Computed values

* As1 Ba1 K1 (F-43m, cubic), lattice fixed to that of KBaSb: LDA compression modulus 13 GPa
* N1 Sc1 Ti2 (R-3m, rhombohedral), lattice fixed to that of Ti2GaN: r2SCAN+rVV10 density of states N(E) averaged over approximately EF ± 0.2 eV 0.840 states/eV per atom, avg. Fermi velocity vF 2.627 10⁵ m/s
* Ga2 Nb3 Ru3 (R3m, rhombohedral): PET-MAD-S 1.6 (machine-learned potential) Hill shear modulus 72.95 GPa, VRH-averaged elastic modulus E 195.2 GPa, stiffness matrix element C11 309.6 GPa, stiffness matrix element C12 154.8 GPa, stiffness matrix element C13 148.6 GPa, stiffness matrix element C33 284.9 GPa
* S1 Sn1 U1 (P4/nmm, tetragonal): PBEsol mass per unit volume 10.08 g/cc, avg. NN distance rNN 2.721 Å, cell parameter a 3.924 Å, c-axis lattice parameter 8.315 Å, mean Sn-site bond distance (CN = 4) 2.775 Å
* CsCl-type InLa (Pm-3m, cubic): rVV10 stiffness matrix element C44 37.02 GPa, isotropic Poisson ratio (VRH) 0.321, polycrystalline longitudinal elastic wave velocity vl 3.403 km s⁻¹, polycrystalline shear wave velocity 1.746 km s⁻¹, θD from elastic constants 184.9 K
* Au1 Ni1 Si2 Zr1 (I-4m2, tetragonal): AM05 enthalpy of formation -0.6 eV atom⁻¹
* La3Rh2ZnGa2 (Cm): HSE06 (remark: doubtful: it includes the strain energy of another functional's geometry) E − E(Amm2 ordering) 0.305 meV/atom
* Li2 Se1 Ta2 Te3 (P3m1, trigonal): r2SCAN cell volume per atom 21 Å3/atom